First-principles data

crystal; symmetry; functional; remark; E_form [eV per atom]
GaSc4N5; R3m; PBE; -; -1.36
MnCoTe; #216; PBEsol; doubtful; -0.08
CaCoC2O6; #148; PBE+U; -; -2.19
C2Si; #44; PBEsol; -; 0.19